Calculated properties

[r²SCAN+U] CdMn3O6 (No. 146) (remark: the magnetic order is undecided): net spin moment = 1.10 μ_B/atom
[r²SCAN] HoMn6GaGe5 (No. 35): volume per atom = 15.4 A^3/atom